When a W atom (in F5W; bonded to 5 F, and to Ni of the surface) of reacted WF6 (split into F5W (on Al and Ni) and F (on Al)) on pristine NiAl(110) (coverage = 1.08/nm2) is calculated with r2SCAN+rVV10 (remark: other products may be lower), the length of the shortest tungsten–fluorine bond is 1.84 Å, the maximum W–F bond length is 2.12 Å, the bond length between adsorbate W and surface Ni is 2.28 Å and the z − z(top heavy atom of the adsorbate-free surface) is 2.1 Å.